| crystal | symmetry | system | functional | remark | isotropic ²⁷Al hyperfine coupling a [MHz] | axial ²⁷Al hyperfine coupling b (A∥ = a + 2b) [MHz] |
|---|---|---|---|---|---|---|
| alpha-Al₂O₃ | - | Si-H pair (Si_Al–Hᵢ), charge +1, spin 1/2, about C1 symmetry, nucleus: Al with 6 O at 1.87 to 2.00 Å and 1 H at 1.91 Å, 1.91 Å from the atom with the most spin | r2SCAN on HSE06 geometries | this charge is never the stable one; the isotropic part lacks core polarization | -27.2 | 3.29 |
| wurtzite AlN | P6₃mc | C-H pair (C_N–Hᵢ), charge +1, spin 1/2, about Cs symmetry, nucleus: Al with 3 N at 1.84 to 1.85 Å and 1 C at 2.22 Å, 2.22 Å from the atom with the most spin | r2SCAN on HSE06 geometries | the isotropic part lacks core polarization | -27.5 | 9.83 |